First-principles data

TPSS gives the (100) surface of Pb2SSe in P4/nmm (6.4 Å film) an ionization potential (IP) of 4.5 eV.